crystal	case	functional	remark	result
glassy Al–Hf–O (25 at.% Al, 12.5 at.% Hf and 62.5 at.% O)	C substitutional on O (C_{O}), averaged over sites, E_F = E_VBM, chemical potentials from graphite and the O2 molecule	DFT-r2SCAN	the same calculation in HSE06 failed its lab check; a learned potential made the glass	formation energy in charge state +2 4.53 eV; formation energy in charge state +1 6.39 eV; formation energy in charge state 0 8.62 eV; formation energy in charge state -1 11.24 eV; formation energy in charge state -2 14.17 eV
glassy aluminum hafnium silicon oxynitride (Hf/(Al+Hf+Si) = 0.18, Si/(Al+Hf+Si) = 0.12, N/(N+O) = 0.5)	-	r²SCAN+rVV10	a learned potential made the glass; this method failed its lab check; its conductivities tend to be low	AF thermal conductivity at 300 K 1.11 W/(m K); thermal diffusivity α at 300 K 0.464 mm²/s
glassy Ge0.07Si0.12Se0.68S0.13	-	r²SCAN+rVV10	a learned potential made the glass	mass density ρ_m 3.597 g/cm3; elastic modulus 11.054 GPa; mean coordination number ⟨r⟩ 2.380; average distance between bonded atoms 2.304 Å; formation energy relative to the pure elements -0.181 eV atom⁻¹
glassy silicon oxynitride (N/(N+O) = 0.73)	-	r²SCAN+rVV10	a learned potential made the glass	mean Born effective charge of nitrogen -2.34 e; mean Born effective charge of oxygen -1.95 e; mean Born effective charge of silicon 3.27 e